Simulation summary

Q: What does HSE06 on r2SCAN geometries give for an O atom (bonded to 2 In and 1 Ga at 1.79 to 2.17 Å) (the higher in coupling of 2 such) in a-In-Ga-O (cation ratio In:Ga = 1:2) (pristine, quenched model 3) (remark: such values missed their lab check; a learned potential made the glass)?
A: The ¹⁷O quadrupolar coupling constant C_Q is 5.77 MHz.

Q: What does HSE06 on r2SCAN geometries give for an O atom (neighbours Ga at 1.77 Å (which has 4 O), Ga at 1.79 Å (4 O); 2.09 Å from the defect) at an O vacancy (charge +2; the missing O was bonded to 3 Ga; nearest metals Ga at 1.6 Å, Ga at 2.2 Å, Ga at 2.6 Å, Ga at 3.3 Å and Ga at 3.4 Å) in amorphous Ga-Zn oxide (Ga:Zn = 5:1) (remark: such values missed their lab check; a learned potential made the glass; includes a lasting rearrangement of the glass)?
A: The ¹⁷O quadrupolar coupling constant C_Q is -5.45 MHz and the quadrupolar asymmetry parameter η_Q is 0.76.

Q: What does HSE06 on r2SCAN geometries give for an O atom (bonded to 1 In and 2 Ga; 2.89 Å from the defect) at interstitial H (charge +1; as a hydroxyl; nearest metals Ga at 2.3 Å, Zn at 2.4 Å, Zn at 2.4 Å, Ga at 2.7 Å and Ga at 3.0 Å) in amorphous In-Ga-Zn oxide (In:Ga:Zn = 1:4:1) (remark: such values missed their lab check; a learned potential made the glass; the sign means little, as η is near 1)?
A: The ¹⁷O quadrupolar coupling constant C_Q is -4.67 MHz.

Q: What does r²SCAN give for an O atom (bonded to 2 In and 1 Ga; 3.51 Å from the defect) at interstitial H (charge +1; as a hydroxyl; nearest metals Zn at 2.4 Å, Ga at 2.5 Å, In at 2.6 Å, In at 2.8 Å and In at 2.9 Å) in amorphous phase of In-Ga-Zn-O with 4:1:1 cation stoichiometry (remark: such values missed their lab check; a learned potential made the glass)?
A: The ¹⁷O quadrupolar coupling constant C_Q is 4.57 MHz and the quadrupolar asymmetry parameter η_Q is 0.30.

Task: estimate the r²SCAN result for an O atom (bonded to 4 In at 2.08 to 2.43 Å) in non-crystalline In2O3 (pristine, quenched model 6) (remark: such values missed their lab check; a learned potential made the glass).
Answer: ¹⁷O quadrupolar coupling constant C_Q 3.46 MHz and quadrupolar asymmetry parameter η_Q 0.53

Q: What does HSE06 on r2SCAN geometries give for an O atom (bonded to 4 In; 3.93 Å from the defect) at an O vacancy with one H 2.8 Å away (charge -1; as H on metal; the missing O was bonded to 3 In; the metals nearest to the vacant site are In at 1.6 Å, In at 1.8 Å, In at 2.3 Å, In at 3.2 Å and Ga at 3.6 Å) in amorphous phase of In-Ga-Zn-O with 3:1:1 cation stoichiometry (remark: such values missed their lab check; a learned potential made the glass; it may ionize in a larger cell; metals trap two of the electrons, and in HSE06 such forms are almost never as stable as charge +1)?
A: The ¹⁷O quadrupolar coupling constant C_Q is 2.71 MHz.

Q: What does HSE06 on r2SCAN geometries give for an O atom (bonded to 3 In and 1 Ga at 1.93 to 2.27 Å) in amorphous In-Ga-Zn oxide (In:Ga:Zn = 3:2:1) (defect-free, quenched sample 4) (remark: such values missed their lab check; a learned potential made the glass)?
A: The ¹⁷O quadrupolar coupling constant C_Q is 1.39 MHz.

Task: estimate the LAK on r2SCAN geometries result for an O atom (of a hydroxyl; neighbours Zn at 1.96 Å (which has 3 O), Zn at 2.13 Å (4 O), Zn at 2.25 Å (4 O); H at 0.984 Å; 0.98 Å from the defect) at an O vacancy holding two H (charge +2; as one H on metal and a hydroxyl; the missing O was bonded to 1 Ga and 2 Zn; nearest metals Ga at 1.7 Å, Zn at 2.1 Å, Zn at 2.1 Å, Zn at 2.9 Å and Zn at 3.8 Å) in a-Ga-Zn-O (cation ratio Ga:Zn = 1:1) (remark: such values missed their lab check; a learned potential made the glass).
Answer: ¹⁷O quadrupolar coupling constant C_Q -4.92 MHz and quadrupolar asymmetry parameter η_Q 0.45

Q: What does HSE06 on r2SCAN geometries give for an O atom (bonded to 2 In and 1 Zn at 1.91 to 2.02 Å) in amorphous phase of In-Ga-Zn-O with 5:1:3 cation stoichiometry (pristine, quenched model 5) (remark: such values missed their lab check; a learned potential made the glass)?
A: The ¹⁷O quadrupolar coupling constant C_Q is 6.00 MHz.

Q: What does r²SCAN give for an O atom (bonded to 1 Ga and 2 Zn at 1.82 to 1.93 Å) in amorphous phase of In-Ga-Zn-O with 1:3:6 cation stoichiometry (pristine, quenched model 7) (remark: such values missed their lab check; a learned potential made the glass)?
A: The ¹⁷O quadrupolar coupling constant C_Q is 5.07 MHz and the quadrupolar asymmetry parameter η_Q is 0.51.

Q: What does HSE06 on r2SCAN geometries give for an O atom (bonded to 3 Ga at 1.80 to 1.91 Å) in amorphous In-Ga oxide (In:Ga = 1:5) (defect-free, quenched sample 5) (remark: such values missed their lab check; a learned potential made the glass)?
A: The ¹⁷O quadrupolar coupling constant C_Q is 4.71 MHz.

Task: estimate the LAK on r2SCAN geometries result for an O atom (bonded to 1 In and 2 Ga; 3.40 Å from the defect) at an O vacancy holding one H (charge -1; as H on metal; the missing O was bonded to 1 In, 2 Ga and 1 Zn; nearest metals In at 1.6 Å, Ga at 2.0 Å, Ga at 2.1 Å, Zn at 2.7 Å and Ga at 3.5 Å) in amorphous phase of In-Ga-Zn-O with 2:3:1 cation stoichiometry (remark: such values missed their lab check; a learned potential made the glass; it may ionize in a larger cell; metals trap two of the electrons, and in HSE06 such forms are almost never as stable as charge +1).
Answer: ¹⁷O quadrupolar coupling constant C_Q 4.42 MHz

Task: estimate the HSE06 on r2SCAN geometries result for an O atom (bonded to 2 In and 1 Ga; 2.89 Å from the defect) at interstitial H (charge -1; as a hydroxyl; nearest metals Ga at 2.5 Å, In at 2.6 Å, In at 2.7 Å, Ga at 2.8 Å and In at 3.5 Å) in a-In-Ga-O (cation ratio In:Ga = 2:1) (remark: such values missed their lab check; a learned potential made the glass; it may ionize in a larger cell; metals trap two of the electrons, and in HSE06 such forms are almost never as stable as charge +1).
Answer: ¹⁷O quadrupolar coupling constant C_Q 6.11 MHz

Q: What does HSE06 on r2SCAN geometries give for an O atom (bonded to 3 In and 1 Zn; 2.60 Å from the defect) at interstitial H (charge +1; as a hydroxyl; nearest metals In at 2.7 Å, In at 2.7 Å, In at 2.9 Å, Zn at 3.1 Å and In at 3.1 Å) in amorphous phase of In-Ga-Zn-O with 10:1:1 cation stoichiometry (remark: such values missed their lab check; a learned potential made the glass; the sign means little, as η is near 1)?
A: The ¹⁷O quadrupolar coupling constant C_Q is -2.15 MHz.

Q: What does HSE06 on r2SCAN geometries give for an O atom (of a hydroxyl; neighbours Ga at 1.89 Å (which has 4 O), Zn at 2.07 Å (4 O); H at 0.968 Å; 0.97 Å from the defect) at interstitial H (charge -1; as a hydroxyl; nearest metals Ga at 2.4 Å, Zn at 2.6 Å, Zn at 2.7 Å, Zn at 3.1 Å and Ga at 3.2 Å) in amorphous Ga-Zn oxide (Ga:Zn = 2:1) (remark: such values missed their lab check; a learned potential made the glass; metals trap two of the electrons)?
A: The ¹⁷O quadrupolar coupling constant C_Q is -6.99 MHz and the quadrupolar asymmetry parameter η_Q is 0.75.

Q: What does r²SCAN give for an O atom (bonded to 3 In; 2.81 Å from the defect) at interstitial H (charge -1; as H on metal; nearest metals In at 1.9 Å, In at 2.0 Å, In at 2.8 Å, Zn at 3.0 Å and In at 3.2 Å) in a-In-Zn-O (cation ratio In:Zn = 5:1) (remark: such values missed their lab check; a learned potential made the glass; usually not the lowest form at this charge; includes a lasting rearrangement of the glass)?
A: The ¹⁷O quadrupolar coupling constant C_Q is 5.47 MHz and the quadrupolar asymmetry parameter η_Q is 0.26.

Q: What does LAK on r2SCAN geometries give for an O atom (bonded to 1 Ga and 3 Zn; 2.23 Å from the defect) at an O vacancy (charge +2; the missing O was bonded to 1 In and 3 Zn; nearest metals Zn at 1.9 Å, Zn at 2.1 Å, In at 2.5 Å, Zn at 2.6 Å and Zn at 3.1 Å) in amorphous In-Ga-Zn oxide (In:Ga:Zn = 2:1:3) (remark: such values missed their lab check; a learned potential made the glass)?
A: The ¹⁷O quadrupolar coupling constant C_Q is -2.36 MHz.

Task: estimate the HSE06 on r2SCAN geometries result for an O atom (bonded to 2 Ga and 1 Zn; 3.17 Å from the defect) at interstitial H (charge +1; as a hydroxyl; nearest metals Ga at 2.4 Å, In at 2.6 Å, Zn at 2.7 Å, Ga at 2.9 Å and Zn at 3.4 Å) in amorphous InGaZnO4 of low density (5.24 g/cm³) (remark: such values missed their lab check; a learned potential made the glass).
Answer: ¹⁷O quadrupolar coupling constant C_Q 5.11 MHz

Task: estimate the LAK on r2SCAN geometries result for an O atom (bonded to 2 Ga and 1 Zn; 2.81 Å from the defect) at an O vacancy holding one H (charge +1; as H on metal; the missing O was bonded to 1 Ga and 2 Zn; nearest metals Ga at 1.9 Å, Zn at 1.9 Å, Zn at 2.5 Å, Ga at 3.3 Å and Zn at 3.4 Å) in amorphous In-Ga-Zn oxide (In:Ga:Zn = 1:1:2) (remark: such values missed their lab check; a learned potential made the glass).
Answer: ¹⁷O quadrupolar coupling constant C_Q 4.85 MHz

Task: estimate the HSE06 on r2SCAN geometries result for an O atom (bonded to 2 In and 2 Zn at 1.99 to 2.20 Å) in a-In-Zn-O (cation ratio In:Zn = 2:1) (pristine, quenched model 5) (remark: such values missed their lab check; a learned potential made the glass).
Answer: ¹⁷O quadrupolar coupling constant C_Q 4.08 MHz

Q: What does HSE06 on r2SCAN geometries give for an O atom (bonded to 2 In and 1 Ga at 1.86 to 2.19 Å) in a-In-Ga-O (cation ratio In:Ga = 1:1) (pristine, quenched model 5) (remark: such values missed their lab check; a learned potential made the glass; the sign means little, as η is near 1)?
A: The ¹⁷O quadrupolar coupling constant C_Q is -4.32 MHz.

Q: What does r²SCAN give for an O atom (bonded to 4 Zn at 1.96 to 2.00 Å) (the higher in coupling of 2 such) in amorphous Ga-Zn oxide (Ga:Zn = 1:5) (defect-free, quenched sample 4) (remark: such values missed their lab check; a learned potential made the glass; the sign means little, as η is near 1)?
A: The ¹⁷O quadrupolar coupling constant C_Q is -1.57 MHz and the quadrupolar asymmetry parameter η_Q is 0.97.

Task: estimate the LAK on r2SCAN geometries result for an O atom (bonded to 2 Ga and 1 Zn; 3.99 Å from the defect) at interstitial H (charge -1; as H on metal; nearest metals Zn at 1.6 Å, Ga at 1.9 Å, Ga at 2.7 Å, Zn at 2.7 Å and Zn at 3.6 Å) in amorphous phase of In-Ga-Zn-O with 1:3:2 cation stoichiometry (remark: such values missed their lab check; a learned potential made the glass; usually not the lowest form at this charge).
Answer: ¹⁷O quadrupolar coupling constant C_Q 5.19 MHz

Task: estimate the r²SCAN result for an O atom (bonded to 3 Zn; 3.32 Å from the defect) at interstitial H (charge +1; as a hydroxyl; nearest metals Zn at 2.3 Å, Ga at 2.6 Å, Ga at 2.7 Å, In at 2.9 Å and Zn at 2.9 Å) in amorphous phase of In-Ga-Zn-O with 1:1:4 cation stoichiometry (remark: such values missed their lab check; a learned potential made the glass).
Answer: ¹⁷O quadrupolar coupling constant C_Q 3.43 MHz and quadrupolar asymmetry parameter η_Q 0.76